{"compound": "BiEu₂O₂", "space_group": "I4/mmm", "method": "r2SCAN", "remark": "the magnetic order is undecided", "largest atomic moment [μB]": 6.15, "magnetisation [T]": 1.29, "size of the spin polarisation at Fermi level [%]": 89, "lead of parallel spins over the best other order [meV per magnetic atom]": 0.0}
{"compound": "zinc indium sulfide", "space_group": "I4̄", "method": "r²SCAN+rVV10", "energy of formation [eV per atom]": -0.8}
{"compound": "MnFeCo4Ge2", "space_group": "Amm2", "system": "no spin", "method": "r2SCAN", "density [g/cm³]": 9.43, "cohesive energy [eV/atom]": 4.00, "states at Fermi level [per eV per atom]": 1.699}
{"compound": "GaSrSiH", "space_group": "P3m1", "system": "(011̄2) face", "method": "r²SCAN+rVV10", "remark": "may be polar", "surface energy [J/m²]": 1.1}
{"compound": "RhLaGe", "space_group": "P2₁3", "method": "r2SCAN", "density [g/cm³]": 7.66, "cohesive energy [eV/atom]": 5.38, "states at Fermi level [per eV per atom]": 0.29}
{"compound": "Ca₂P₂S₆", "space_group": "P2₁/c", "method": "r2SCAN", "volume [Å³ per atom]": 22}
{"compound": "RhPtGa2", "space_group": "Fm-3m", "method": "r2SCAN", "computed band gap [eV]": 0.0}
{"compound": "TlBiCl6", "space_group": "C2/m", "method": "vdW-DF3-opt2", "density [g/cm³]": 4.59}
{"compound": "PbCs₂O₂", "space_group": "P2₁/c", "method": "HSE06", "computed band gap [eV]": 3.1}
{"compound": "IrTbSi₃", "space_group": "I4mm", "method": "r2SCAN", "energy of formation [eV per atom]": -0.8}
{"compound": "(111)-oriented diamond functionalized with a 2:1 mixed monolayer of hydrogen and OLi", "method": "VASP (HSE06)", "electron affinity [eV]": -2.57}
{"compound": "ScCaGe₂", "space_group": "Pmmn", "method": "PBEsol", "energy of formation [eV per atom]": -0.8}